AuBeSb (P63mc)
functional: DFT (r2SCAN)
D(E) averaged from about 0.2 eV below to about 0.2 eV above E_F: 0.108 states/eV per atom